DFT results

DFT-r2SCAN run on chlorine substituting for silicon at the Σ5 (210)[001] symmetric tilt grain boundary in fluorite NiSi2, substituting on the most compressed Si site, one solute atom per 1.30 nm² (remark: not checked against measurements) finished: solute segregation energy, referenced to a substitutional site in bulk NiSi2 (negative values favour segregation) = 0.00 eV